[DFT (r2SCAN)] Nb₅SnB₂ (space group I4/mcm): unscreened plasma energy of free electrons = 2.79 eV, lowest plasmon = 20.27 eV, sunlight absorbed by an opaque piece = 45 %, daylight through a 10 nm film = 23 %, width of hyperbolic range = 0.00 eV, mean interband ε2 from 800 to 2500 nm = 39